First-principles data

| formula | system | method | remark | result |
|---|---|---|---|---|
| bare Pt(111) surface | ordered monolayer of the carboxylic acid C7H5F9O2 (R-COOH → RCOO* + ½ H2, R = 1H,1H,2H,2H-perfluorohexyl), 1-molecule cell, 3.75 molecules/nm² | r²SCAN+rVV10 on rev-vdW-DF2 geometries | not checked against measurements | reaction energy per molecule relative to the uncoated surface and gas-phase molecules (negative = favorable) -0.92 eV; substrate work function before coating 5.82 eV |
| transition state for the gas-phase ligand-exchange reaction WO(CH3)2F2 + Al(CH3)3 → WO(CH3)3F + Al(CH3)2F | singlet PES, step 2/2 | ωB97X-D3(BJ) | - | Al–F distance (bond formed in the reaction) 1.71 angstrom; Mayer bond index of the Al-F bond that the reaction creates 0.84 |
| zinc-blende cadmium(II) telluride | H in an interstitial position (H_i), charge +1, atom: Te with 1 H at 1.67 Å and 3 Cd at 2.93 to 2.94 Å, 1.7 Å from the defect | PBEsol ΔSCF on r²SCAN geometries | such values missed their lab check, which had only other elements | ΔBE(Te 3d) vs. defect-free bulk 1.11 eV |
| beta-carborundum | Y-on-Si substitution (Y_Si), defect charge +1, spin moment 2 μB, concentration 1·10²⁰ cm⁻³, RTA solution at T = 300 K, neglecting scattering by free electrons and holes | PBEsol (partly with r²SCAN force constants) + T-matrix and Boltzmann transport | the same calculation in r2SCAN missed its lab check on dopants that give free carriers; the defect's scattering is probably a little low; leaves out scattering by the defect's spin or reorientation; may not be converged in the phonon mesh; from a small supercell, whose images affect the defect strongly | frequency at which the cumulative κL reaches 50% of its total 5.2 THz; phonon MFP at 50% thermal conductivity accumulation 130 nm |